* a free-standing (-111) film of 6 cation layers cut from monoclinic (P21/c) Hf0.5Zr0.5O2, Hf and Zr in alternate planes, bare, doped with 1 Sr for Hf and 1 O vacancy per 44 Å² cell, dopants in the second cation layer: r2SCAN+rVV10 (remark: not checked against measurements; includes a move of the O vacancy to the surface) mean effective coordination number (ECoN) of Sr 6.9, mean strontium bond length ⟨d⟩ 2.428 Å, mean QTAIM charge of Sr 1.59 e, smallest separation between strontium and a vacant oxygen site 4.93 Å, change in bond vectors far from the dopant atoms (mean) 0.01 Å